Computed values

Q: What does PBE+D3(BJ) give for a phosphorus substitutional on tellurium (P_{Te}) (site 4 of 6) in BiSb3Te6 in No. 160 (doped with 5.56% phosphorus)?
A: The unit cell dimension a is 4.235 Å, the c-axis lattice parameter is 59.74 Å, the average bond length at the dopant site (3 nearest neighbors) is 2.655 Å and the change in cell volume per atom is -2.100 %.

Task: estimate the DFT (PBEsol) result for a gallium substitutional on germanium (Ga_{Ge}) (site 2 of 2) in Ge3O8Pb in No. 71 (1-in-6 replacement).
Answer: unit cell dimension a 6.083 Å, lattice constant b 6.435 Å, c-axis lattice parameter 6.554 Å, average bond length at the dopant site (6 nearest neighbors) 1.983 Å and change in cell volume per atom 1.080 %

Q: What does DFT (PBEsol) give for Zn substituting for Mn in γ-HMnO2 in P21/c (12.5% Zn) (remark: not the ground state)?
A: The unit cell dimension a is 5.246 Å, the lattice constant b is 5.028 Å, the c-axis lattice parameter is 5.241 Å, the average bond length at the dopant site (6 nearest neighbors) is 2.096 Å and the change in cell volume per atom is -2.504 %.

Task: estimate the DFT (PBE) result for a bromine substitutional on tellurium (Br_{Te}) (next to 6 Ge) in AuGe2SbTe5 in No. 156 (1-in-20 replacement).
Answer: unit cell dimension a 4.241 Å, c-axis lattice parameter 16.89 Å, average bond length at the dopant site (6 nearest neighbors) 3.109 Å and change in cell volume per atom 3.945 %